Calculated properties

## Ag₂Cu₇ [C2/m, #12]
EAM (force field) results
bulk modulus: 136 GPa

## InLaMgSr, (110) surface slab, ~14 Å thick, outermost In replaced by Hg
HSE06 results
theoretical Eg: 0.0 eV

## PtS₂Se₂Ta [Cm, #8], 2D slab, 1-layer slab
HSE12s results
electronic density of states near the Fermi level (within about 0.2 eV): 0.573 states/eV per atom

## FrRbSb3 [Fmmm], neutral Sb vacancy (site 1 of 2), 30-atom cell, from the pure elements
r2SCAN results
defect formation energy: 1.4 eV

## Cl₄MgTl₂ [C2/m, #12], O_Cl (2-fold site), doped with 5% oxygen
HSE06 results
lattice constant a: 13.06 Å
unit-cell parameter b: 3.836 Å
c-axis length: 8.427 Å
average nearest-neighbor distance at the 2-coordinate dopant site: 2.035 Å
volume change per atom: -1.885 %

## Bi₄CaLa₃ [Pm3̄m, #221], Sr_La, 1 in every 12 substituted
SevenNet-l3i5 (machine-learned potential) results
substitution energy: 0.7 eV

## RbTl3I4 [Cmmm], neutral H interstitial, 32-atom cell
LDA results
theoretical largest gap near EF: 1.040 eV
theoretical energy gap between occupied and unoccupied states: 0.397 eV

## ordered In₀.₅Ga₁.₅NAs [P3m1, #156]
r2SCAN results
Hill shear modulus: 40.01 GPa
VRH-averaged elastic modulus E: 104.7 GPa
elastic constant C11: 138.2 GPa
elastic constant C12: 58.86 GPa
elastic constant C13: 59.30 GPa
elastic constant C33: 196.5 GPa

## (112̄0)-oriented NSnTi₂ surface [R3m, #160], film 4.6 angstroms in thickness
PBEsol results
surface formation energy: 1.8 J/m^2

## SSb₂Te₂ [P2/m, #10]
PET-OMAD-S+D3(BJ) (machine-learned potential) results
cell volume per atom: 27 Å³ per atom

## (001)-oriented Zn₃Zr₂ surface [Cmcm, #63], film 8.4 angstroms in thickness
vdW-DF3-opt2 results
electronic density of states near the Fermi level (within about 0.2 eV): 1.204 states/eV per atom

## ordered Mg₀.₇₅Hg₀.₂₅Se [Pmn2₁, #31], Zn_Hg, 1 in every 4 substituted
vdW-DF-cx results
remark: doubtful: it includes the strain energy of another functional's geometry
substitution energy: -0.7 eV

## Co₂Si₃W [P4̄m2, #115], Co_Si⁰ (site 2 of 3), vs. pure elements, 24 atoms/cell
HSE06 results
remark: doubtful: it includes the strain energy of another functional's geometry
defect formation energy: 2.6 eV

## Heusler Co₂MnSi [Fm3̄m, #225], In_Mn, 1 in every 8 substituted
r2SCAN results
remark: doubtful: the average over energy may be far from the value at the Fermi level itself, and can even change the other way
spin polarisation in the vicinity of the Fermi level: 69.80 %

## LaGaAl3 [I4mm], (100) surface, 10.6 Å film
HSE06 results
remark: doubtful
electronic density of states near the Fermi level (within about 0.2 eV): 0.414 states/eV per atom

## Al₂SSe₂ [Imm2, #44]
SCAN results
theoretical lowest direct bandgap: 2.757 eV

## RbAgC2 [P4/mmm]
r²SCAN+rVV10 results
formation enthalpy: 0.3 eV/atom

## Al₃Hf₂NiPt₂Ti [Amm2, #38]
BLYP results
remark: doubtful: the cell and its end members may not have kept one structure
mixing energy relative to Hf₃Pt₂NiAl₃ and Ti₃Pt₂NiAl₃ in the P6̄2m structure: 5.456 meV/atom

## Sn2Ge7C3 [Cm], B substituting for C (site 2 of 3), 1 in 9
LDA results
electronic density of states near the Fermi level (within about 0.4 eV): 0.084 states/eV per atom

## Ti4AuAsN2 [P-6m2], (11-20) surface, 6.1 Å film
HSE06 results
vacuum work function: 3.6 eV

## (010)-oriented Ag₅BaZn₂ surface [Immm, #71], film 11.4 angstroms in thickness
N12 results
theoretical Eg: 0.0 eV

## CuS [F4̄3m, #216]
PBEsol+D3(BJ) results
theoretical Eg: 0.0 eV

## Ti4SnPN2 [P-6m2], (11-20) surface, 6.2 Å film
r2SCAN results
electronic density of states near the Fermi level (within about 0.2 eV): 0.508 states/eV per atom

## TaFe4In [F-43m], neutral Ta-on-Fe antisite, 24-atom cell, from the pure elements
PBEsol results
defect formation energy: 0.9 eV